Simulation summary

The (100) face of LaBC in I4mm, tetragonal (9.9 Å thick film) was studied in r2SCAN+SOC, where its VBM depth below vacuum equals 2.40 eV. ZnCd4S3Se2 in Imm2, orthorhombic was studied in PET-OMAD-S (machine-learned potential), where its lowest optical phonon frequency at Γ (imaginary shown as negative) equals 34.99 1/cm. A Ga-on-Sn substitution (Ga_Sn) (site 2 of 2) in Sn3HfO8 in P2/m, monoclinic (1 in every 6 substituted) was studied in PET-MAD-S 1.6 (machine-learned potential), where its substitution energy equals 1.79 eV. Cd6SeS5 in P31m, trigonal was studied in r2SCAN+rVV10+SOC, where its CBM effective mass equals 0.15 m0. Within r2SCAN+rVV10, a neutral O monovacancy (V_O) (site 2 of 3) in epsilon-molybdenum trioxide (cell size N_atoms = 32) is found to have a net spin magnetic moment per cell of 0.000 μB and a maximum spin magnetic moment on a single atom of 0.000 μB. Within PBE+D3(BJ), a 2D form of ordered GaTe0.5Se0.5 in P63mc, hexagonal (4L) (remark: doubtful) is found to have a CBM effective mass of 0.15 m0. Within DFT (PBEsol), the (110) face of AlCuTi2 in Pmmm, orthorhombic (6.9 Å thick film) is found to have a WF of 4.37 eV. Within DFT (PBE), a neutral Cu monovacancy (V_Cu) in CuAg3I4 in P-43m, cubic (pure-element reservoirs, 32-atom supercell) is found to have an E_form of 0.07 eV.